{"formula": "Ta4Ge3P", "sg": "C2", "xc": "DFT-PBEsol", "remark": "doubtful: the cell and its end members may not have kept one structure", "ΔE_mix vs. I41md TaGe and I41md TaP [meV/atom]": 2.686}
{"formula": "Ta₄GeP₃", "sg": "C2", "xc": "OFR2", "remark": "doubtful: the cell and its end members may not have kept one structure", "ΔE_mix vs. I41md TaGe and I41md TaP [meV/atom]": 11.77}